Within r2SCAN+rVV10, BaRhBi in C2/m is found to have a N_5d(E_F) of Ba in states/(eV·Ba atom) of 0.17, a N_4d(E_F) of Rh in states/(eV·Rh atom) of 0.46, a N_6s(E_F) of Bi in states/(eV·Bi atom) of 0.023 and a N_6p(E_F) of Bi in states/(eV·Bi atom) of 0.41.

Within r2SCAN+rVV10, SrLaRh in R-3m is found to have a N_4d(E_F) of Sr in states/(eV·Sr atom) of 0.40, a N_5d(E_F) of La in states/(eV·La atom) of 0.54, a N_4f(E_F) of La in states/(eV·La atom) of 0.033 and a N_4d(E_F) of Rh in states/(eV·Rh atom) of 0.088.

ScTiCu4 in P4/mmm was studied in r²SCAN, where its N_3d(E_F) of Sc in states/(eV·Sc atom) equals 0.29, its N_3d(E_F) of Ti in states/(eV·Ti atom) equals 0.62 and its N_3d(E_F) of Cu in states/(eV·Cu atom) equals 0.036.

Y2RhIrZn in Imm2 was studied in r²SCAN, where its N_4d(E_F) of Y in states/(eV·Y atom) equals 0.51, its N_4d(E_F) of Rh in states/(eV·Rh atom) equals 0.32, its N_5d(E_F) of Ir in states/(eV·Ir atom) equals 0.31 and its N_3d(E_F) of Zn in states/(eV·Zn atom) equals 0.013.

Ca2Zn3Al5 in P-4m2 was studied in r²SCAN, where its N_3d(E_F) of Ca in states/(eV·Ca atom) equals 0.30, its N_3d(E_F) of Zn in states/(eV·Zn atom) equals 0.008 and its N_3p(E_F) of Al in states/(eV·Al atom) equals 0.26.

Ti3CTe in Cmcm was studied in r²SCAN, where its N_3d(E_F) of Ti in states/(eV·Ti atom) equals 0.85, its N_2p(E_F) of C in states/(eV·C atom) equals 0.053, its N_5s(E_F) of Te in states/(eV·Te atom) equals 0.012 and its N_5p(E_F) of Te in states/(eV·Te atom) equals 0.072.

Sc2Cr4Co3C3 in C2/c was studied in r²SCAN, where its N_3d(E_F) of Sc in states/(eV·Sc atom) equals 0.31, its N_3d(E_F) of Cr in states/(eV·Cr atom) equals 0.97, its N_3d(E_F) of Co in states/(eV·Co atom) equals 0.93 and its N_2p(E_F) of C in states/(eV·C atom) equals 0.092.

Ac2MgGa7 in P-4m2 was studied in r²SCAN, where its N_6d(E_F) of Ac in states/(eV·Ac atom) equals 0.36, its N_5f(E_F) of Ac in states/(eV·Ac atom) equals 0.096, its N_4s(E_F) of Ga in states/(eV·Ga atom) equals 0.055 and its N_4p(E_F) of Ga in states/(eV·Ga atom) equals 0.18.